Computed values

According to GFN1-xTB (tight binding), pilsenite (Bi$_{4}$Te$_{3}$) (-3% biaxial strain in the (0001) plane) has a strain energy per atom of 10.13 meV per atom and an average in-plane normal stress (+ tensile, − compressive) of -1.744 GPa.
At the GFN1-xTB (tight binding) level, SnGeSi4 (space group Cm) (+1.6% uniaxial strain along [100]) shows a strain energy per atom of 2.250 meV per atom and a uniaxial tensile stress (negative in compression) of 1.738 GPa.
According to rigid-ion Morse (force field), Ba3SnTi2O9 (space group P4/mmm) (+0.5% biaxial strain in the (100) plane) has a strain energy per atom of 0.503 meV per atom and an average in-plane normal stress (+ tensile, − compressive) of 1.208 GPa.
According to PET-OMAD-S (machine-learned potential), monoclinic BaBiO$_{3}$ (space group C2/m) (+3% biaxial strain in the (100) plane, other dimensions held) has a strain energy per atom of 23.27 meV per atom and an average in-plane normal stress (+ tensile, − compressive) of 7.009 GPa.
According to GFN1-xTB (tight binding), ordered GaAs$_{0.875}$P$_{0.125}$ (space group P3m1) (-2.4% biaxial strain in the (0001) plane) has a strain energy per atom of 11.49 meV per atom and an average in-plane normal stress (+ tensile, − compressive) of -3.396 GPa.
According to DFT (PBEsol), AlAsO$_{4}$ (space group I$\bar{4}$) (-1% uniaxial strain along [001]) has a strain energy per atom of 0.217 meV per atom and a uniaxial tensile stress (negative in compression) of -0.327 GPa.
At the PET-OMAD-S (machine-learned potential) level, Cs$_{2}$InBiCl$_{6}$ (space group P4/mmm) (+1.5% shear strain between [110] and [001]) shows a strain energy per atom of -0.216 meV per atom and a shearing stress of -0.053 GPa.
According to r2SCAN meta-GGA, ordered W$_{0.5}$Mo$_{0.5}$Si$_{2}$ (space group P2) (+3% biaxial strain in the (001) plane, other dimensions held) (remark: doubtful: it includes the strain energy of another functional's geometry) has a strain energy per atom of 25.13 meV per atom.
At the DFT (PBEsol) level, BaSrZn$_{2}$O$_{2}$S$_{2}$ (space group Amm2) (-2.25% biaxial strain in the (001) plane) (remark: doubtful) shows a strain energy per atom of 7.998 meV per atom.
According to PET-OMat-S (machine-learned potential), Fe$_{7}$Ni (space group P$\bar{6}$m2) (-1% uniaxial strain along [0001]) has a strain energy per atom of 1.184 meV per atom and a uniaxial tensile stress (negative in compression) of -3.640 GPa.
According to GFN1-xTB (tight binding), Ga$_{4}$AlP$_{2}$As$_{3}$ (space group R3m) (+1% biaxial strain in the (0001) plane, other dimensions held) has a strain energy per atom of 2.146 meV per atom and an average in-plane normal stress (+ tensile, − compressive) of 1.442 GPa.
At the PET-OMat-S (machine-learned potential) level, TiO2(B) (space group C2/m) (+1.6% biaxial strain in the (001) plane, other dimensions held) shows a strain energy per atom of 8.112 meV per atom and an average in-plane normal stress (+ tensile, − compressive) of 6.370 GPa.